α-Al2O3 (R-3c), carbon substituting for aluminum adjacent to calcium substituting for aluminum, charge +1, spin 1/2, about C1 symmetry, nucleus: Al with 6 O at 1.83 to 1.97 Å, 1.83 Å from the atom with the most spin / r2SCAN on HSE06 geometries (remark: a lower, rearranged state exists) / ²⁷Al nuclear quadrupole coupling constant (NQCC) -6.09 MHz / spin density integrated over the atom's Voronoi cell -0.006 electrons
AlN, hafnium substituting for aluminum adjacent to a hydrogen interstitial defect, charge -1, spin 1/2, about C1 symmetry, nucleus: Al with 4 N at 1.88 to 1.90 Å, 3.2 Å from the atom with the most spin / PBEsol on HSE06 geometries (remark: the sign means little, as η is near 1) / ²⁷Al nuclear quadrupole coupling constant (NQCC) 1.88 MHz